{"formula": "monoclinic Cs2H2S", "sg": "C2/c, monoclinic", "xc": "mTASK", "remark": "doubtful", "m_h* (harmonic average over directions) [m_e]": 2.835}
{"formula": "BaSrLaTaO6", "sg": "R3", "xc": "MACE-MPA-0 (machine-learned potential)", "V/N [Å³/atom]": 16.2}
{"formula": "tetragonal Nb2KRbO6", "sg": "I4mm, tetragonal", "xc": "TM", "remark": "doubtful", "effective mass of electrons [m_e]": 0.42}
{"formula": "tetragonal Cd2OS", "sg": "I-42d, tetragonal", "xc": "DFT-HSE06", "calculated band gap E_g [eV]": 1.32}
{"formula": "tetragonal AuRb2H5", "sg": "I4mm, tetragonal", "case": "(001) biaxial strain, ε = +1.2%", "xc": "DFT-r2SCAN", "remark": "without LO-TO splitting", "highest optical phonon frequency at Γ [cm^-1]": 2074}
{"formula": "trigonal SnHfS4", "sg": "P-3m1, trigonal", "case": "(0001) biaxial strain, ε = +0.5%", "xc": "r²SCAN+D3(BJ)", "energy difference ΔE with respect to the unstrained lattice [meV/atom]": 0.539, "mean in-plane stress (negative in compression) [GPa]": 0.853}
{"formula": "monoclinic In3Ca3S3ICl2", "sg": "Cm, monoclinic", "xc": "GW (G₀W₀@r²SCAN)", "calculated band gap E_g [eV]": 3.33}
{"formula": "Co4NiPtGa6", "sg": "I4/mmm", "xc": "DFT-PBEsol", "remark": "without LO-TO splitting", "highest optical phonon frequency at Γ [cm^-1]": 284}
{"formula": "Ga2AlN3", "sg": "Imm2", "case": "+1% biaxial strain in the (001) plane", "xc": "DFT-r2SCAN", "energy difference ΔE with respect to the unstrained lattice [meV/atom]": 1.833, "mean in-plane stress (negative in compression) [GPa]": 2.742}
{"formula": "SrIr2P2", "sg": "P3221", "xc": "r²SCAN+rVV10", "V/N [Å³/atom]": 18.4}
{"formula": "tetragonal Pb2Mn", "sg": "I4/mcm, tetragonal", "case": "+1.5% shear, axes [110] and [001]", "xc": "MS1", "total magnetic moment per atom [μB/atom]": 0.00}
{"formula": "trigonal TiSiC2", "sg": "P3m1, trigonal", "xc": "PET-OMAD-S (machine-learned potential)", "compression modulus [GPa]": 180}